[DFT-LDA] HfWO4 (P21/c): D(E) averaged from about 0.4 eV below to about 0.4 eV above EF = 0.534 states/eV per atom
[DFT (PBEsol)] Al3Sc4N7 (Immm), N-site C (C_{N}) (next to 6 Al), doped with 7.14% carbon (remark: doubtful): total spin magnetic moment of the cell = 0.153 μ_B, maximum site-projected spin moment = 0.046 μ_B
[DFT (PBE)] Ag2Na3Cl5 (R-3m): volume per atom = 22.6 Å³/atom
[DFT (PBE)] Pd2BC2 (I4/mmm), (110) face, 6.1 Å thick film: work function = 4.95 eV
[DFT (PBE)] Te-I, (0001) face, 4.0 Å thick film: surface formation energy = 0.40 J/m^2
[PBE0@PBE] As2S2Te (I4_1md): computed energy band gap = 2.62 eV
[DFT (PBEsol)] L10 CoNi (P4/mmm), (110) surface, 6.9 Å film: surface formation energy = 2.79 J/m^2
[DFT (r2SCAN)] AuPd (P4/nmm), (110) face, 8.1 Å thick film (remark: doubtful: it includes the strain energy of another functional's geometry): surface formation energy = 1.44 J/m^2
[DFT (PBEsol)] Be4TeSe3 (P-43m): volume per atom = 18.2 Å³/atom
[rev-vdW-DF2] Fe2SeTe (P4mm), sheet, 4 layers: total magnetic moment per atom = 0.88 Bohr magnetons per atom
[DFT (r2SCAN)] Al4CuRu (P4/mmm), neutral interstitial C atom (C_{i}), supercell of 24 atoms: largest displacement of a host atom = 0.200 Å
[PET-OMat-S (machine-learned potential)] wurtzite ZnTe, (10-10) face, 11.1 Å thick film: surface formation energy = 0.21 J/m^2 [experimental value: ZnTe (F-43m): surface energy = 0.56 J/m² ((110) face, fracture energy, fracture experiments)]
[DFT (PBEsol)] CuNiCo (I4mm), (100) face, 3.7 Å thick film: work function = 4.53 eV
[PET-OMAD-S (machine-learned potential)] MoWTa2S8 (Cm) (remark: doubtful: it includes the strain energy of another functional's geometry): energy of mixing ΔE_mix (reference states: W3MoS8 and Ta3MoS8, both in space group Cm) = -9.266 meV/atom
[DFT (PBEsol)] Sn3CSi8 (Cm): vt (polycrystal) = 3.678 km s⁻¹, elastic-constant Debye temperature TD = 440.1 K
[PET-OMat-S (machine-learned potential)] Ru5Pt3 (Pmm2), neutral Ru vacancy (site 4 of 5), 32-atom cell, Pt-rich: E_form = 1.79 eV